Simulation summary

1. Re/ZnO(0001) contact: DFT-r2SCAN energy per unit interface area 0.73 J/m²
2. CoSi2 on AlSb(110): DFT-r2SCAN energy per unit interface area 1.33 J/m²
3. TiSi2/ZnSe(110) contact: DFT-r2SCAN energy per unit interface area 1.01 J/m²
4. Pd2B/Ge(100) contact: DFT-r2SCAN energy per unit interface area 0.28 J/m²
5. AuGa on AlGaN2(0001): DFT-r2SCAN energy per unit interface area 1.31 J/m²
6. Nb5Si3/Si(100) contact, with Ti segregation: DFT-r2SCAN energy per unit interface area 1.18 J/m²
7. Sr/CdSe(10-10) contact: DFT-r2SCAN energy per unit interface area -4.40 J/m²
8. Ti3Ir/diamond(100) contact: DFT-r2SCAN energy per unit interface area 2.77 J/m²
9. HfSi/Si(111) contact, with Er segregation: DFT-r2SCAN energy per unit interface area 0.37 J/m²
10. ZrSi/Ga2AsSb(110) contact: DFT-r2SCAN energy per unit interface area 0.88 J/m²
11. NiSi2/N-terminated diamond(100) contact: DFT-r2SCAN energy per unit interface area 2.88 J/m²
12. Cu on Ga2AsSb(001): DFT-r2SCAN energy per unit interface area 0.81 J/m²
13. TiPdGe/ZnTe(001) contact: DFT-r2SCAN energy per unit interface area 0.96 J/m²
14. α-FeSi2/Si(100) contact, with In segregation: DFT-r2SCAN energy per unit interface area 1.24 J/m²
15. NbRh on AlGaAs2(001): DFT-r2SCAN energy per unit interface area 0.63 J/m²
16. WSi2 on β-Ga2O3(-201): DFT-r2SCAN energy per unit interface area 0.51 J/m²